Formula; Symmetry; Case; Functional; Result
zinc monoxide; -; gold at the zinc position, charge -1, Au relaxed off the site; DFT (r2SCAN); "gold–oxygen separation for the 3rd to 4th closest O atoms in the combined coordination environment of Au and its starting site 2.62 Å; longitudinal spring constant between gold and its 3rd through 4th nearest oxygen atoms among the neighbors of its relaxed and initial positions 1.0 eV/Å²"
alpha-Al2O3; R-3c; Au on Al's site, charge -2, Au relaxed off the site; DFT (r2SCAN); "d(Au–O) for the 3 closest O neighboring Au or its starting site 2.08 Å; Au–O stretching force constant for the 3 nearest O atoms among the neighbors of Au and of its initial site 10.6 eV/Å²; Au–O distance (4th to 6th nearest O among the neighbors of Au and of its initial site) 2.66 Å; k_stretch(Au–O) for the 4th–6th closest O to Au among those adjacent to it or to its initial site 2.3 eV/Å²"